DFT results

Task: estimate the DFT (PBEsol) result for ordered HfAuIn0.25Ga0.75 (P-43m) (at 1 GPa) (remark: without LO-TO splitting).
Answer: top optical phonon 197 cm-1

Q: What does DFT (r2SCAN) give for ordered Zr0.25Ti0.75N (Pmmm)?
A: The electron-phonon coupling constant λ is 0.847 and the electrons' mean free path at 300 K is 3.215 nm.

Task: estimate the DFT (r2SCAN) result for InPS3Se (P1).
Answer: volume 26.0 Å³/atom

Task: estimate the MACE-MPA-0 (machine-learned potential) result for MnAu5 (P-62m) (at 3 GPa).
Answer: lowest optical phonon at the zone centre (negative if imaginary) 49.10 cm⁻¹

Q: What does DFT (r2SCAN) give for Cs2PdF6 (P-3m1) (at 5 GPa)?
A: The lattice constant a is 5.995 Å, the lattice constant c is 4.689 Å, the density is 5.532 g/cm³ and the mean distance to the nearest neighbour is 2.140 Å.

Task: estimate the hybrid DFT (HSE06) result for Mg3Y6CuNi2 (Cmmm).
Answer: theoretical band gap 0.00 eV

Task: estimate the HSEsol result for Sc2YN3 (Immm).
Answer: theoretical band gap 0.82 eV

Q: What does DFT (PBEsol) give for PbGe3Sn2S2Se4 (Amm2)?
A: The volume is 23.9 Å³/atom.